With HSE06, we obtain for monoclinic Pb3SnS4 (space group No. 15) (-1.5% strain along the [001] axis, no transverse cell relaxation) an avg. NN distance r_NN of 2.919 Å.

With r2SCAN, we obtain for monoclinic Ba2Zn2Ge (space group No. 15) (with the lattice vectors of Ba2Zn2Sn) an avg. NN distance r_NN of 2.965 Å.

With r²SCAN+D3(BJ), we obtain for Ti3Zr2SSe9 (space group P3m1) (on the lattice of Hf3Zr2SSe9) an avg. NN distance r_NN of 2.620 Å and an average Ti-site bond length (6 nearest neighbors) of 2.584 Å.

Calculations on orthorhombic CoNiSi2 (space group No. 31) (+1.8% [010]/[001] shear strain) with r2SCAN yield an avg. NN distance r_NN of 2.258 Å, a d_min(Co–first shell) of 2.222 Å and a maximum distance from Co to its first-shell neighbors of 2.369 Å.

With PBEsol, we obtain for monoclinic RuCo2Ni (space group No. 8) (+0.75% [100]/[010] shear strain) an avg. NN distance r_NN of 2.465 Å, a d_min(Ru–first shell) of 2.492 Å and a maximum distance from Ru to its first-shell neighbors of 2.548 Å.

Calculations on Ta8Co (space group I4/mmm) (-3% biaxial strain in the (001) plane, other dimensions held) with r2SCAN yield an avg. NN distance r_NN of 2.720 Å, a d_min(Co–first shell) of 2.701 Å and a maximum distance from Co to its first-shell neighbors of 2.701 Å.

Calculations on monoclinic Na3CrH6 (space group No. 12) (-1.5% (001) biaxial strain, out-of-plane dimension fixed) with HSE06 yield an avg. NN distance r_NN of 1.877 Å, a d_min(Na–first shell) of 2.164 Å and a maximum distance from Na to its first-shell neighbors of 2.425 Å.

Calculations on triclinic CuSiF6 (space group No. 2) (with the lattice vectors of CuGeF6) with r2SCAN yield an avg. NN distance r_NN of 1.730 Å and an average Si-site bond length (6 nearest neighbors) of 1.705 Å.

Calculations on Hg3CdSe2Te2 (space group R3m) (on the lattice of Hg3ZnSe2Te2) with r2SCAN yield an avg. NN distance r_NN of 2.677 Å and an average Cd-site bond length (4 nearest neighbors) of 2.697 Å.

With r2SCAN, we obtain for WSi (space group P213) (+4.5% uniaxial strain along [111], other dimensions held) an avg. NN distance r_NN of 2.461 Å, a d_min(Si–first shell) of 2.445 Å and a maximum distance from Si to its first-shell neighbors of 3.130 Å.

Calculations on monoclinic PtSi2O4 (space group No. 14) (-3% strain along the [100] axis, no transverse cell relaxation) with r²SCAN+rVV10 yield an avg. NN distance r_NN of 1.775 Å, a d_min(O–first shell) of 1.732 Å and a maximum distance from O to its first-shell neighbors of 2.187 Å.

Calculations on tetragonal HfTiIr4Zn2 (space group No. 119) (+1.6% (001) biaxial strain, out-of-plane dimension fixed) with r2SCAN yield an avg. NN distance r_NN of 2.686 Å, a d_min(Zn–first shell) of 2.675 Å and a maximum distance from Zn to its first-shell neighbors of 3.172 Å.